GGA-PBEsol predicts that Ca-doped tetragonal (P42/nmc) HfO2 with Ca on 3.12% of cation sites and compensating vacancies on 1.56% of O sites (zero pressure, one Hf31CaO63 SQS) (remark: the same calculation in r2SCAN+rVV10 missed its lab check; linear only in small fields; functionals disagree widely) has a mean static permittivity (at fixed strain) of 66.7, a lowest principal static permittivity (at fixed strain) of 20.7, a middle principal static permittivity (at fixed strain) of 74.0 and a highest principal static permittivity (at fixed strain) of 105.3.

DFT-LDA gives Al-doped tetragonal (P42/nmc) HfO2 with Al on 12.5% of cation sites and compensating vacancies on 3.12% of O sites (in-plane lattice fixed to the polar phase's (001) plane at -2% biaxial strain, most stable orientation of this phase, one Hf28Al4O62 special quasirandom structure) (remark: the same calculation in r2SCAN+rVV10 missed its lab check; the tetragonal cell is distorted, and is tetragonal only on average) a mean static permittivity (at fixed strain) of 23.7, a static permittivity normal to the film (at fixed strain, with its fourfold axis along the film's normal) of 18.6, a lowest principal static permittivity (at fixed strain) of 18.2, a middle principal static permittivity (at fixed strain) of 22.5 and a highest principal static permittivity (at fixed strain) of 30.3.

GGA-PBEsol predicts that Sr-doped tetragonal (P42/nmc) Hf0.75Zr0.25O2 with Sr on 6.25% of cation sites and compensating vacancies on 3.12% of O sites (zero pressure, one Hf23Zr7Sr2O62 SQS) (remark: the same calculation in r2SCAN+rVV10 missed its lab check; the tetragonal cell is distorted, and is tetragonal only on average; linear only in small fields) has a mean static permittivity (at fixed strain) of 31.5, a lowest principal static permittivity (at fixed strain) of 27.3, a middle principal static permittivity (at fixed strain) of 29.2 and a highest principal static permittivity (at fixed strain) of 37.8.

r²SCAN+rVV10 predicts that Al-doped m-Hf0.5Zr0.5O2 (P21/c), 12.5 cat% Al, with 3.12% compensating O vacancies (in-plane lattice fixed to the polar phase's (001) plane at 0% biaxial strain, most stable orientation of this phase, one Hf14Zr14Al4O62 special quasirandom structure) (remark: not checked against measurements) has a mean static permittivity (at fixed strain) of 17.9, a static permittivity normal to the film (at fixed strain, with its long axis along the film's normal and its twofold axis in the film's plane) of 15.5, a mean optical permittivity of 4.55, a lowest principal static permittivity (at fixed strain) of 15.5, a middle principal static permittivity (at fixed strain) of 18.9 and a highest principal static permittivity (at fixed strain) of 19.5.

HSE predicts that cation-anion co-doped m-ZrO2 (P21/c), Ga on 6.25% of cation sites, F on 3.12% of anion sites (zero pressure, one Zr30Ga2O62F2 SQS) has a mean static permittivity (at fixed strain) of 18.8, a lowest principal static permittivity (at fixed strain) of 16.0, a middle principal static permittivity (at fixed strain) of 19.9 and a highest principal static permittivity (at fixed strain) of 20.6.

r²SCAN gives In-doped tetragonal (P42/nmc) ZrO2 with In on 12.5% of cation sites and compensating vacancies on 3.12% of O sites (zero pressure, one Zr28In4O62 SQS) (remark: the same calculation in r2SCAN+rVV10 missed its lab check) a mean static permittivity (at fixed strain) of 52.0, a lowest principal static permittivity (at fixed strain) of 20.6, a middle principal static permittivity (at fixed strain) of 56.4 and a highest principal static permittivity (at fixed strain) of 79.0.

GGA-PBEsol predicts that tetragonal (P42/nmc) Hf0.5Zr0.5O2 with Mn on 6.25% of the cation sites and compensating vacancies on 3.12% of the O sites (stress-free, one quasi-random Hf15Zr15Mn2O62 cell) (remark: the same calculation in r2SCAN+rVV10 missed its lab check) has a mean static permittivity (at fixed strain) of 45.3, a lowest principal static permittivity (at fixed strain) of 21.8, a middle principal static permittivity (at fixed strain) of 44.7 and a highest principal static permittivity (at fixed strain) of 69.5.

r²SCAN+rVV10 predicts that Pca2₁ HfO2 with 6.25% La on cation sites, compensated by vacancies on 1.56% of O sites ((111)-oriented film at 0% biaxial strain, single Hf30La2O63 special quasirandom structure) (remark: not checked against measurements) has a mean static permittivity (at fixed strain) of 22.0, a static permittivity normal to the film (at fixed strain) of 22.2, a mean optical permittivity of 4.71, a static permittivity along the long axis a (at fixed strain) of 19.8, a static permittivity along b (at fixed strain) of 23.2 and a static permittivity along the polar axis c (at fixed strain) of 23.1.

r²SCAN+rVV10 with PBEsol's Born charges and ε∞ gives TiO2 (rutile) ((110) film strained 50% of the way to the lattice of SnO2, space group Ima2, the ideal rutile cell's axes a ≤ b, single domain at 0 K and fixed strain) (remark: this method missed its lab check; the cell is polar, so this may be a frozen ferroelectric's response; undoped rutile TiO2 comes out much too soft) a mean static permittivity of 303, a static permittivity normal to the film of 99.5, a static permittivity along a of 140, a static permittivity along b of 140 and a static permittivity along c of 630.

GGA-PBEsol gives Al-doped, O-deficient anatase TiO2 (2 Al_Ti + 1 V_O in 12 f.u.) (lowest-energy arrangement identified, zero stress, space group C2/m, ideal anatase setting with a ≤ b, monodomain, clamped (constant-strain) response at 0 K) (remark: the same calculation in r2SCAN+rVV10 missed its lab check) a mean static permittivity of 33.5, a static permittivity along a of 34.5, a static permittivity along b of 44.0 and a static permittivity along c of 22.0.

DFT-LDA gives Ti-substituted Pca2₁ Hf0.5Zr0.5O2, 12.5% of cation sites (zero pressure, one Hf14Zr14Ti4O64 SQS) a mean static permittivity (at fixed strain) of 26.3, a static permittivity along the long axis a (at fixed strain) of 23.1, a static permittivity along b (at fixed strain) of 29.2 and a static permittivity along the polar axis c (at fixed strain) of 26.7.

HSE gives cation–anion codoped Pca2₁ ZrO2 (Ta on 3.12% of cation sites, N on 1.56% of anion sites) (zero pressure, one Zr31TaO63N SQS) a mean static permittivity (at fixed strain) of 25.1, a static permittivity along the long axis a (at fixed strain) of 21.1, a static permittivity along b (at fixed strain) of 27.1 and a static permittivity along the polar axis c (at fixed strain) of 27.3.